compound  space group  theory  remark  speed of sound (shear waves, polycrystal) [km s⁻¹]  θ<sub>D</sub> from the mean sound velocity [K]
Li3 S3 Sc2 Te3 Y1  P31m  PET-MAD-S 1.6 (machine-learned potential)  -  2.264  258.4
Ni6 Sb1 Sn1  P-6m2  PET-OMat-S (machine-learned potential)  -  2.483  354.2
Co2 Ni1 Pt1  P4/mmm  HISS  -  2.341  330.4
Cd3 Hg3 S1 Se2 Te3  Cm  Stillinger-Weber (force field)  -  1.728  184.9
Ba2 Ca1 Eu1 Mg2  I4/mmm  MACE-MPA-0 (machine-learned potential)  not the ground state  1.728  164.4
Ag1 In1 S1 Se1  Pm  PET-OMat-S (machine-learned potential)  -  1.550  172.4
Al1 In2 N4 Y1  Pm  DFT-PBEsol  -  2.942  402.8
Fe1 La2 Mg1 O6  R-3  DFT-PBEsol  -  3.051  454.5
Fe3 Pb1 Sn2  P6/mmm  DFT-PBEsol  not the ground state  2.453  312.2
C1 N2 Nb2 Ti1  P3m1  DFT-PBEsol  -  4.643  701.7
Zr8TaW  P-1  DFT-PBEsol  -  1.973  239.8
Ga1 In1 Ni4 Ti6  I4/mmm  PET-OMat-S (machine-learned potential)  -  2.408  327.7
ordered Al<sub>0.5</sub>In<sub>1.5</sub>S<sub>3</sub>  Cm  PET-OMat-S+D3(BJ) (machine-learned potential)  -  1.933  210.7
Al1 Co1 F6  R-3  DFT-PBEsol  -  3.558  509.3
As1 Be2 P1 Ra1  Cmcm  DFT-PBEsol  -  2.787  343.4
Cd2 Mg1 S4 Zn1  Pm  DFT-PBEsol  -  2.225  263.1